Simulation summary

the reaction CH3CH2OH* → CH3CHOH* + H* on Ir(111) precovered with 3.1 acac per nm², 1.61 nm² cell, acac: acetylacetonate by harmonic transition-state theory on RPBE//rev-vdW-DF2 (remark: the layer has a lower arrangement that the search missed; the search may have missed a lower arrangement of the layer; the reactant is unbound in this method, so this means little) => lg(k_fwd/s⁻¹) at 200 °C 3.6, lg(k_fwd/s⁻¹) at 300 °C 5.3, lg(k_fwd/s⁻¹) at 400 °C 6.5
amorphous SiO2 with a surface OH density of 4.1 nm⁻², band of the C-C stretch of CH3 bonded to C (mixed with the N-C stretch of CH2 bonded to C and N; the lower in wavenumber of 2 such; one mode per cell) at the reacting site after the step (O)2Hf(NEtMe)2* + H2O → (O)2Hf(NEtMe)(OH)* + HNEtMe (earlier: Hf(NEtMe)4 binds at O-H and loses NEtMe as HNEtMe, then the grafted group loses NEtMe as HNEtMe to another O-H), cell covering 1.5 square nanometres by rev-vdW-DF2 (remark: not checked against measurements; one small patch, and a learned potential made the glass; the product may have lower forms) => integrated IR absorption intensity per cell, polarised along the surface normal 1.0 km/mol
restructured clean monoclinic HfO2(001) slab, one impact of a neutral 25 eV Ar atom, incident along the surface normal, on a trajectory passing 1.65 Å from the O atom 0.1 Å below the top and 1.17 Å from the O atom 1.7 Å below the top, substrate at 0 K, at the moment of maximum force on the projectile by r2SCAN molecular dynamics (remark: the total energy wasn't well conserved; one trajectory, not a mean) => projectile kinetic energy 12.93 eV
hydroxylated α-Al2O3(0001) with a bridging OH density of 15.3 nm⁻², band of the Hf-O stretch of OH bonded to Hf (mixed with the motion of the slab's own bonds; 3 modes per cell) at the reacting site before the step O-H* + O-Hf(OH)3* → (O)2Hf(OH)2* + H2O (earlier: HfCl4 binds at O-H and loses Cl as HCl, then H2O replaces the grafted group's Cl with OH, releasing HCl (three times)), cell covering 1.4 square nanometres by rev-vdW-DF2 => average bond length for the stretching mode 2.009 Å
amorphous multicomponent oxide with In, Ga and Zn cations in a mole ratio of 3:1:1, In atom (neighbours O at 2.10, 2.21, 2.23, 2.35 and 2.40 Å; H at 1.81 Å; nearest metal Zn at 2.95 Å; 1.81 Å from the defect) at an O vacancy with one H 2.2 Å away (charge -1; as H on metal; the missing O was bonded to 2 In and 1 Zn; the metals nearest to the vacant site are In at 1.6 Å, Zn at 1.7 Å, In at 2.4 Å, Ga at 3.3 Å and In at 3.5 Å) by LAK on r2SCAN geometries (remark: such values missed their lab check, which had only other elements; a learned potential made the glass; it may ionize in a larger cell; metals trap two of the electrons, and in HSE06 such forms are almost never as stable as charge +1) => ¹¹⁵In quadrupolar coupling constant C_Q -348 MHz, asymmetry ηQ of the quadrupole coupling tensor 0.44
RhH(PF3)4 on H-precovered Rh(111) (7.6 H/nm²), 1.57 nm² of surface per periodic cell by RPBE//rev-vdW-DF2 (remark: the same calculation in rev-vdW-DF2 missed its lab check on clean surfaces; it binds differently on the clean surface) => ΔE_ads relative to the clean surface (positive = weaker adsorption) -0.25 eV
Al,W co-doped antipolar orthorhombic Pbca Hf0.5Zr0.5O2 with 6.25% Al and 3.12% W on the cation sites, zero external stress, random alloy modelled by one Zr15Hf14Al2WO64 SQS by HSE06 on r2SCAN+rVV10 geometries (remark: not checked against measurements) => offset of the highest occupied level from that of the polar Pca2_1 phase, aligned at the anions -0.10 eV, CBM relative to the polar Pca21 phase's CBM, anion-aligned -0.04 eV
cubic GaAs, As_Ga–S_As complex, charge +1, atom: As with 3 As at 2.48 to 2.49 Å and 1 S at 3.05 Å, part of the defect by r2SCAN ΔSCF (remark: such values missed their lab check; one k-point can split like atoms by about 0.3 eV) => As 3d binding energy shift with respect to the pristine bulk 1.15 eV, initial-state As 3d binding-energy shift with respect to the pristine crystal 1.20 eV, final-state term of the As 3d CLS (referenced to the defect-free bulk) -0.05 eV